| Compound | Case | Theory | Remark | C_Q (e²qQ/h) of ¹⁷O [MHz] | Electric-field-gradient (EFG) asymmetry η |
|---|---|---|---|---|---|
| non-crystalline InGaZnO4 formed by cooling at 270 kelvin per picosecond | O atom (bonded to 2 In, 1 Ga and 1 Zn; to 2 In and 1 Zn without the defect; 3.88 Å from the defect) at an O vacancy (charge 0; the missing O was bonded to 2 In and 1 Zn; nearest metals Zn at 1.7 Å, In at 1.9 Å, In at 2.4 Å, Zn at 2.9 Å and Zn at 3.1 Å) | r²SCAN | such values missed their lab check; a learned potential made the glass | -2.12 | 0.18 |